Calculated properties

| Crystal | System | Functional | Remark | Rising-edge energy at 0.25 Mb in the O K-edge absorption spectrum [eV] | Intensity-weighted mean energy of the O K-edge absorption (528–548 eV) [eV] | E_peak (O K-edge XAS, peak 1 of 3) [eV] | O K-edge absorption peak energy (2nd of 3 peaks) [eV] | Energy of the 3rd of 3 peaks in the O K-edge XAS spectrum [eV] |
|---|---|---|---|---|---|---|---|---|
| amorphous InGaZnO4 | O atom (of a hydroxyl; neighbours Zn at 1.95 Å (which has 4 O), In at 2.11 Å (6 O), In at 2.41 Å (6 O); H at 0.979 Å; 0.98 Å from the defect) at interstitial H (charge +1; as a hydroxyl; nearest metals Zn at 2.3 Å, Zn at 2.5 Å, In at 2.5 Å, In at 2.6 Å and In at 2.8 Å), 1 eV broadening, energy scale calibrated to ZnO's measured peak | LAK with a full core hole on r²SCAN geometries | such values missed their lab check; a learned potential made the glass | 533.51 | 539.62 | 536.1 | 539.3 | 543.2 |